r2SCAN predicts that interstitial H in amorphous InGaZnO4 of low density (5.53 g/cm³) (charge +1, as a hydroxyl whose O is bonded to Ga at 1.95 Å, Zn at 2.07 Å, Zn at 2.36 Å, with the next O 2.38 Å from H) (remark: a learned potential made the glass; this method's wavenumbers just missed their lab check) has a harmonic wavenumber of the O–H stretching mode of 3732 1/cm, an O–H bond length of 0.968 Å and a Bader atomic charge of H of 0.59 e.
r2SCAN predicts that H_i defect in amorphous In-Ga-Zn oxide, cation ratio In:Ga:Zn = 3:1:1 (charge +1, hydroxyl O bonded to In at 2.12 and 2.18 Å, next O at 1.63 Å from H) (remark: a learned potential made the glass; this method's wavenumbers just missed their lab check) has a harmonic wavenumber of the O–H stretching mode of 3111 1/cm, an O–H bond length of 0.992 Å and a Bader atomic charge of H of 0.62 e.
r2SCAN gives interstitial H in non-crystalline In-Ga oxide of metal ratio In:Ga = 1:5 (charge -1, hydroxyl O bonded to Ga at 1.89 and 1.91 Å, next O at 2.09 Å from H) (remark: a learned potential made the glass; this method's wavenumbers just missed their lab check) a harmonic wavenumber of the O–H stretching mode of 3606 1/cm, an O–H bond length of 0.972 Å and a Bader atomic charge of H of 0.63 e.
r2SCAN gives H_i defect in amorphous In-Ga-Zn oxide, cation ratio In:Ga:Zn = 2:1:1 (charge +1, hydroxyl O bonded to Ga at 1.88 and 1.92 Å, next O at 2.0 Å from H) (remark: a learned potential made the glass; this method's wavenumbers just missed their lab check) a harmonic wavenumber of the O–H stretching mode of 3425 1/cm, an O–H bond length of 0.981 Å and a Bader atomic charge of H of 0.63 e.